Computed values

Task: estimate the DFT (PBEsol) result for Li2CuGe (F-43m, no. 216).
Answer: density of states within about 0.2 eV of the Fermi energy 0.257 states/eV per atom, mean carrier speed at the Fermi energy 9.414 10⁵ m/s, Hill-averaged shear modulus GH 47.21 GPa, modulus of elasticity (Hill average) 115.0 GPa, C11 99.71 GPa and C12 51.91 GPa

Task: estimate the DFT-LDA result for Ni3Sc2S2 (R-3m, no. 166).
Answer: density of states within about 0.2 eV of the Fermi energy 0.451 states/eV per atom

Q: What does PBEsol+SOC give for bcc Sn?
A: The density of states within about 0.2 eV of the Fermi energy is 0.588 states/eV per atom and the mean carrier speed at the Fermi energy is 14.35 10⁵ m/s.

Q: What does DFT (PBEsol) give for ScPd2Sn (Fm-3m, no. 225) (lattice parameters set to YPd2Sn values)?
A: The density of states within about 0.2 eV of the Fermi energy is 0.520 states/eV per atom, the mean carrier speed at the Fermi energy is 4.915 10⁵ m/s, the Hill-averaged shear modulus GH is 24.14 GPa, the modulus of elasticity (Hill average) is 66.37 GPa, the C11 is 102.2 GPa and the C12 is 81.27 GPa.

Task: estimate the DFT (PBE) result for bcc Li.
Answer: density of states within about 0.2 eV of the Fermi energy 0.481 states/eV per atom, mean carrier speed at the Fermi energy 8.371 10⁵ m/s, Hill-averaged shear modulus GH 4.34 GPa, modulus of elasticity (Hill average) 11.77 GPa, C11 14.88 GPa and C12 13.24 GPa
In experiments on it, the shear modulus is 4.2 GPa (β (bcc, A2)), the Young's modulus is 11.47 GPa, the C11 is 13.5 GPa (bcc, 298 K) and the C12 is 11.44 GPa (bcc, single crystal, 298 K).

Task: estimate the r2SCAN meta-GGA result for B11 TiAu.
Answer: density of states within about 0.2 eV of the Fermi energy 0.491 states/eV per atom, mean carrier speed at the Fermi energy 4.238 10⁵ m/s, directionally averaged bare plasma frequency 4.087 eV, bare in-plane plasma frequency ωp,ab 4.528 eV, intraband plasma frequency ωp (E ∥ c) 3.016 eV and (ρλ)_avg over directions 13.99 10⁻¹⁶ Ω m²

Q: What does LDA+SOC give for RuCu2Al (Fm-3m, no. 225)?
A: The density of states within about 0.2 eV of the Fermi energy is 0.607 states/eV per atom and the mean carrier speed at the Fermi energy is 3.673 10⁵ m/s.

Q: What does DFT-LDA give for HfZrNb2N4 (P-6m2, no. 187)?
A: The density of states within about 0.2 eV of the Fermi energy is 0.371 states/eV per atom.